Simulation summary

HSE06 predicts that CuTaMoO6 in P21 has a calculated min. direct gap of 1.47 eV. HSEsol predicts that SnTa2O6 in C2/c has a calculated min. direct gap of 2.99 eV, a calculated E<sub>g</sub>^SOC of 2.94 eV, a D<sub>calc</sub> of 8.40 g/cm3 and a ΔE vs. competing phases of -24 meV per atom. r2SCAN gives Sn<sub>2</sub>TiCd<sub>9</sub>Na<sub>6</sub>O<sub>18</sub> in C2 a calculated min. direct gap of 1.54 eV. HSE06 predicts that TiHgCu<sub>2</sub>Te<sub>4</sub> in P-42m has a calculated min. direct gap of 1.55 eV.